A thin (11-20)-oriented layer of Ti₃MgO₆ (thickness t ≈ 8 Å (ordered-cell indices), C substitution at the outermost O sites) was studied in hybrid DFT (HSE06), where its electron affinity (EA) equals 4.27 eV.

Within TM, the (100) orthorhombic Pt₃Ti₃Ge₂Si surface (space group Imm2) (d_slab = 8.3 Å) is found to have an electron affinity (EA) of 4.18 eV.